Calculations on rhombohedral K2GeSiB6 (R3m, no. 160) with r2SCAN meta-GGA yield a magnetization M of 0.0 μB/atom.

With r2SCAN+U, we obtain for perovskite gadolinium manganite a magnetization M of 0.6 μB/atom.